Computed values

When Ge₃TeSe₂ (space group Cm) is calculated with r2SCAN+D4, the energy of formation is -0.13 eV per atom. When KRuO4 (space group I41/a) is calculated with r2SCAN, harmonic, the lowest optical phonon at Γ (negative if imaginary) by r2SCAN is 65 cm⁻¹, the highest phonon at Γ without the LO shift by r2SCAN is 906 cm⁻¹, the lowest phonon among the waves that double the cell (negative if imaginary) by r2SCAN is 44 cm⁻¹, the most imaginary phonon (negative, or 0 if there is none) by r2SCAN is 0 cm⁻¹, the top of the phonon spectrum by r2SCAN is 924 cm⁻¹ and the mean phonon frequency by r2SCAN is 324 cm⁻¹. When Zr3Ta2C5 (space group R-3m) is calculated with GGA-PBEsol, the calculated band gap is 0.00 eV. We ran r²SCAN on FeReSi (space group P3m1) and found that its energy of formation is -0.12 eV per atom. When Pr2InTe (space group R-3m) is calculated with r2SCAN+rVV10, the density is 6.61 g/cm³, the energy above competing phases is 84 meV/atom and the states at Fermi level is 0.48 per eV per atom. When AlPt₇Ca₂As₃ (space group I4̄m2) (face: (0 0 1)) is calculated with r²SCAN, the surface energy of the lowest termination of (001) is 0.63 J/m² and the work function of the lowest termination of (001) is 4.87 eV. When Ti₃B₃N (space group Cmcm) is calculated with r2SCAN+rVV10, the density is 4.81 g/cm³, the energy above competing phases is 19 meV/atom, the cohesive energy is 6.82 eV/atom and the states at Fermi level is 0.28 per eV per atom. When the Al₂LaGe₂ (101̄3) surface (space group P3̄m1) is calculated with r²SCAN, the work function is 4.04 eV. We ran r2SCAN+rVV10 on the (010) surface of Cu2ZnSiS4 (space group Pc) and found that its semilocal electron affinity is 3.26 eV and its semilocal ionisation energy is 5.42 eV. When Cd₂PdY (space group Cmcm) is calculated with r²SCAN, the energy of formation is -0.59 eV per atom. When AgNa₃S₂ (space group Ibam) is calculated with r²SCAN, the density is 2.89 g/cm³, the energy above competing phases is -6 meV/atom and the cohesive energy is 3.03 eV/atom. We ran r²SCAN on InTiHfC (space group P3̄m1) and found that its density is 8.97 g/cm³, its energy above competing phases is 24 meV/atom, its cohesive energy is 6.05 eV/atom and its states at Fermi level is 0.27 per eV per atom. When BeAg₂SiTe₄ (space group I4̄) is calculated with HSE, the volume is 28.1 Å³ per atom. We ran r2SCAN+rVV10 on CuCeCsTe₄ (space group P4/nmm) and found that its energy of formation is -1.01 eV per atom. When TiTaSbO6 (space group Cc) is calculated with r2SCAN+U, the elongation of the equilibrium shape is 1.14. We ran r²SCAN on the SnZr₃N₂ (202̄1) surface (space group P6₃/mmc) and found that its surface energy is 1.57 J/m². We ran r2SCAN+rVV10 on the Pt₅Ni₄ (001) surface (space group I4/mmm) and found that its work function is 5.60 eV. We ran r²SCAN on Nb₂TiC₂ (space group R3̄m) and found that its volume is 12.5 Å³ per atom. We ran the study of doping limits (r2SCAN+rVV10, against HSE06's band edges) on CdCu₂GeTeS₃ (space group Cm) and found that its n-type doping limit below the conduction-band bottom is 0.47 eV and its p-type doping limit above the valence-band top is 0.10 eV. We ran r2SCAN+rVV10 on ZnSr₂TeO₆ (space group C2/m) and found that its density is 6.20 g/cm³, its energy above competing phases is -7 meV/atom and its cohesive energy is 4.82 eV/atom. We ran r²SCAN on Bi₂PrO₄Br (space group P4/mmm) and found that its bulk modulus is 69 GPa. When Cu16Cd7CoSn8Te16S16 (space group Fmm2) is calculated with r2SCAN+rVV10, the largest atomic moment is 2.16 μB, the magnetisation is 0.00 T and the lead of parallel spins over the best other order is -5 meV per magnetic atom. We ran HSE on ScAlB₂O₆ (space group R3̄) and found that its calculated band gap is 6.46 eV. When ZnCa₄O₅ (space group I4) is calculated with r2SCAN+rVV10, the density is 3.95 g/cm³, the energy above competing phases is 56 meV/atom and the cohesive energy is 5.37 eV/atom.